DFT results

Q: What does r2SCAN molecular dynamics give for the recoil ejection of Cl from the surface of Cl/Ru(0001) at a coverage of 5.3 atoms/nm² (momentum imparted along the outward normal to the topmost atom, Cl, held to the surface by 3 Cl-Ru bonds, 0.76 nm² surface cell at 0 K) (remark: not checked against measurements)?
A: The estimated residual outward kinetic energy of Cl after escape, for a recoil energy of 4.096 eV is 0.13 eV and the estimated residual outward kinetic energy of Cl after escape, for a recoil energy of 5.773 eV is 1.82 eV.

Task: estimate the r2SCAN molecular dynamics result for the recoil ejection of Cl from the surface of bare buckled-dimer Si(100)-p(2×2) + Cl (5.1 nm⁻²) (Cl recoil perpendicular to and away from the surface, outermost site, 1 Cl–Si surface bond, cell area 1.18 nm², 0 K) (remark: not checked against measurements).
Answer: estimated residual outward kinetic energy of Cl after escape, for a recoil energy of 5.105 eV 0.01 eV and estimated residual outward kinetic energy of Cl after escape, for a recoil energy of 5.997 eV 1.27 eV

Q: What does r2SCAN molecular dynamics give for the recoil ejection of Cl from the surface of Si0.5Ge0.5(100)-(2×1), with one Cl on each dimer atom (kick along the outward normal to the Cl atom, which has 1 Cl-Si bond to the surface and lies 0.11 Å below the highest atom, 1.22 nm² cell at 0 K) (remark: not checked against measurements)?
A: The estimated residual outward kinetic energy of Cl after escape, for a recoil energy of 5.278 eV is 0.17 eV and the estimated residual outward kinetic energy of Cl after escape, for a recoil energy of 6.015 eV is 1.11 eV.

Task: estimate the r2SCAN molecular dynamics result for the recoil ejection of Cl from the surface of (100)-oriented Ge slab with a 2×1 reconstruction and every dimer atom singly terminated by Cl (Cl recoil perpendicular to and away from the surface, outermost site, 1 Cl–Ge surface bond, cell area 1.28 nm², 0 K) (remark: not checked against measurements).
Answer: estimated residual outward kinetic energy of Cl after escape, for a recoil energy of 4.043 eV 0.09 eV and estimated residual outward kinetic energy of Cl after escape, for a recoil energy of 5.227 eV 1.45 eV

Task: estimate the r2SCAN molecular dynamics result for the recoil ejection of Cl from the surface of initially bare Cu(100), then modified (added Cl: 1.0 per nm²) (kick along the outward normal to the Cl atom, which has 4 Cl-Cu bonds to the surface and is outermost, 1.01 nm² cell at 0 K) (remark: not checked against measurements).
Answer: estimated residual outward kinetic energy of Cl after escape, for a recoil energy of 5.344 eV 1.70 eV

Task: estimate the r2SCAN molecular dynamics result for the recoil ejection of Cl from the surface of Cl/W(110) at a coverage of 7.1 atoms/nm² (momentum imparted along the outward normal to the topmost atom, Cl, held to the surface by 3 Cl-W bonds, 0.85 nm² surface cell at 0 K) (remark: not checked against measurements).
Answer: estimated residual outward kinetic energy of Cl after escape, for a recoil energy of 5.921 eV 1.81 eV

Q: What does r2SCAN molecular dynamics give for the recoil ejection of Cl from the surface of initially clean TiN(100) surface with Cl added to a coverage of 2.8 × 10¹⁴ cm⁻² (Cl recoil perpendicular to and away from the surface, outermost site, 1 Cl–Ti surface bond, cell area 0.71 nm², 0 K) (remark: not checked against measurements; the fragment may still share charge with the slab where its flight was stopped)?
A: The estimated residual outward kinetic energy of Cl after escape, for a recoil energy of 4.378 eV is 0.16 eV.